Computed values

1. indium phosphide (InP), $\mathrm{Cd_{In}}$-$\mathrm{O_{P}}$ pair, charge 0, atom: Cd with 3 P at 2.54 Å and 1 O at 2.69 Å, part of the defect: r2SCAN (remark: HSE06 may give another structure) net Bader charge on Cd in the ground state 0.68 e
2. Au in #225, vacancy-mediated migration of cadmium, substitutional on the Au site, paired with V_Au: r2SCAN net atomic charge of Cd from Bader analysis, lowest-energy state 0.71 e, μ(Cd) in the lowest-energy state 0 μ_B, ground-state relaxation volume -5.0 Å^3, shortest Cd-Au distance in the lowest-energy state 2.85 angstrom